Calculated properties

antipolar orthorhombic Pbca ZrO₂ with 1.56% uncompensated O vacancies on the O sites, coherent with the polar phase's (001) plane at -2% biaxial strain, in its own energetically preferred orientation, Zr₃₂O₆₃ simulation cell by r2SCAN+rVV10 → mean Bader charge of Zr 2.65 e, mean Bader charge of O -1.35 e